TaNiAs2 (P-3m1) by r²SCAN => number of 5d electrons per tantalum atom in filled states 4.2, Ta 5d-band center vs. EF (occupied states) -3.00 eV, number of 3d electrons per nickel atom in filled states 8.8, Ni 3d-band center vs. EF (occupied states) -2.41 eV, number of 4s electrons per arsenic atom in filled states 1.6, As 4s-band center vs. EF (occupied states) -11.95 eV
CaMg₂Ti₂O₇ (Imm2) by r²SCAN => magnitude of e²qQ/h at the Mg site 8.74 MHz, highest nuclear quadrupole resonance frequency of magnesium 2.37 MHz, principal EFG component Vzz at the Ti site -3.22 ×10²¹ V/m², EFG asymmetry parameter η at the Ti site 0.96, magnitude of e²qQ/h at the Ti site 19.2 MHz, highest nuclear quadrupole resonance frequency of titanium 3.71 MHz
Cr₂GeN (R-3m) by r²SCAN (remark: metallic, and in good metals electrons carry most of the heat) => ratio of bulk modulus to shear modulus 1.83, vl 5.96 km s⁻¹, transverse speed of sound 3.35 km s⁻¹, average sound velocity 3.73 km s⁻¹, Debye temperature TD 486 K, theoretical minimum κL 1.3 W/mK
Y₂Rh₃Ga (R-3m) by r²SCAN => ε2 at 0.5 eV excluding the intraband (Drude) term 42, ε2 at 0.75 eV excluding the intraband (Drude) term 28, ε2 at 1 eV excluding the intraband (Drude) term 31, ε2 at 1.25 eV excluding the intraband (Drude) term 38, ε2 at 1.5 eV excluding the intraband (Drude) term 35, ε2 at 2 eV excluding the intraband (Drude) term 24
Cr2FeRhN (Pmm2) by r²SCAN => worst-axis resistivity scaling figure of merit ρ0 × λ 27.1 ×10⁻¹⁶ Ω m²
V₆Zn₂C (P-62m) by r²SCAN => unscreened plasma frequency 2.80 eV, RMS Fermi velocity 2.17 ×10⁵ m/s, ρλ 14.6 ×10⁻¹⁶ Ω m², minimum plasma frequency 2.18 eV, maximum plasma frequency 3.76 eV, resistivity–mean free path product along the best axis 8.41 ×10⁻¹⁶ Ω m²
Hf₄AuC₃ (P6₃/mmc) by r²SCAN => V/N 14.4 A^3/atom
Ca₅Ag₂Bi₅ (C2/m) by r2SCAN+rVV10 => principal EFG component Vzz at the Ag site 5.63 ×10²¹ V/m², EFG asymmetry parameter η at the Ag site 0.19
Pd₃Au₅ (Cmmm) by r²SCAN => absorption cross section per unit volume of a small sphere in water from 400 to 700 nm 19 μm²/μm³, absorption cross section per unit volume of a small sphere in water from 700 to 1350 nm 5.6 μm²/μm³
Rh₆In₂C (P4/mmm) by r²SCAN => real part of the dielectric function at 633 nm -9.9, imaginary part of the relative permittivity at 633 nm 27
AgCdRhF₆ (P4₂nm) by r²SCAN => number of 2p electrons per fluorine atom in filled states 5.7, barycentre of the filled part of the F 2p band referenced to the valence band edge Ev -4.68 eV
AuCrI4 (C2/c) by r2SCAN+U+rVV10 => principal EFG component Vzz at the Cr site -0.22 ×10²¹ V/m², EFG asymmetry parameter η at the Cr site 0.58, magnitude of e²qQ/h at the Cr site 0.790 MHz, highest nuclear quadrupole resonance frequency of chromium 0.416 MHz